DFT results

* bare W(110), ordered monolayer of the carboxylic acid C7H6O2 (R-COOH → RCOO* + ½ H2, R = phenyl), 4.72 molecules per nm², 2 per cell: rev-vdW-DF2 (remark: not checked against measurements) reaction energy per molecule (from the uncoated surface and the gas, negative if favourable) -2.53 eV, reaction energy per area (from the uncoated surface and the gas, negative if favourable) -11.9 eV/nm², work function of the uncoated surface 5.07 eV
* Ga solute at the Σ5(210)[001] STGB in fcc Al, substituting for Al 2.0 Å from the boundary plane, one solute atom per 0.89 nm²: r2SCAN meta-GGA (remark: this method missed its lab check) segregation energy from a substitutional site in bulk Al (negative if bound) -0.17 eV
* zinc-blende AlP [F4̄3m], Mg dopant on an Al site, with the pure elements as reservoirs: r2SCAN with HSE06 band edges (remark: not checked against measurements) formation energy with Fermi level in mid gap 0.89 eV, most stable charge with Fermi level in mid gap -1 e
* 3C-SiC [F-43m], K on C's site, charge +3: DFT (PBEsol) (remark: from a small supercell, whose images affect the defect strongly) distance from K to Si (the 4 nearest Si) 2.60 Å, stretching force constant between K and Si (the 4 nearest Si) 5.3 eV/Å²